Calculated properties

MACE-MPA-0 (machine-learned potential) run on Si2 Ti1 Zr1 (P2₁/m) finished: Voigt–Reuss–Hill shear modulus = 93.89 GPa, Hill-averaged Young's modulus = 233.0 GPa